Calculated properties

1. zinc blende Ge0.5Si0.5, Pt at an interstitial site, ordered model, charge q = 0: r²SCAN radial distance R of the 3 nearest Si atoms from Pt 2.39 Å, radial distance R of the 3 nearest Ge atoms from Pt 2.51 Å